{"compound": "Al2Ga2PAsSb2", "space_group": "Amm2", "method": "r²SCAN", "energy of formation [eV/atom]": -0.36}
{"compound": "Sn2Si5Ge", "space_group": "Pm", "method": "GFN1-xTB (tight binding)", "bulk modulus [GPa]": 79}
{"compound": "monoclinic Ge₂In₂S₇", "space_group": "C2/m, no. 12", "method": "HSE06", "remark": "doubtful: it relaxed to a cell whose proportions differ from the given one's by over 8%", "volume [Å³/atom]": 24.6}
{"compound": "tetragonal CuScY₂", "space_group": "P4mm, no. 99", "method": "PBEsol", "remark": "without LO-TO splitting", "top optical phonon [cm-1]": 183}